## monoclinic Cr₂O₇Rb₂ (space group No. 15)
DFT (r2SCAN) results
per cent change in a-axis length for a unit-cell volume change of 1 per cent: 0.35
percent change in lattice parameter b per 1% change in volume: 0.40
Δc/c (%) per 1% ΔV/V: 0.24

## tetragonal Cu₂GeMgTe₄ (space group No. 121)
r2SCAN+rVV10 results
per cent change in a-axis length for a unit-cell volume change of 1 per cent: 0.32
Δc/c (%) per 1% ΔV/V: 0.36

## trigonal O₉Sr₃Ta₂Zn (space group No. 164)
DFT (r2SCAN) results
per cent change in a-axis length for a unit-cell volume change of 1 per cent: 0.34
Δc/c (%) per 1% ΔV/V: 0.33

## monoclinic O₆PbTi₂ (space group No. 12)
DFT (r2SCAN) results
per cent change in a-axis length for a unit-cell volume change of 1 per cent: 0.36
percent change in lattice parameter b per 1% change in volume: 0.23
Δc/c (%) per 1% ΔV/V: 0.41